Simulation summary

With transition-state theory on rev-vdW-DF2//r²SCAN+rVV10, we obtain for the reaction SiH2* → SiH* + H* (decomposition of an adsorbed fragment; the group's H moves to a surface Si atom that is bonded to its site) bridging neighbouring atoms of two dimers in one row (Si and Si) on otherwise clean Si(001)-2×1 at ε∥ = −1.5% (2.29 nm² cell) (remark: r2SCAN+rVV10 missed its lab check on barriers; a spin crossing wasn't calculated; a state with two lone dangling bonds may have a lower, spin-polarized form) a log10 of the rate constant of crossing the barrier in s⁻¹ (400 °C) of 7.7, a log10 of the rate constant of crossing the barrier in s⁻¹ (600 °C) of 9.0, a log10 of the rate constant of crossing the barrier in s⁻¹ (800 °C) of 9.7 and a log10 of the rate constant of crossing the barrier in s⁻¹ (1000 °C) of 10.3.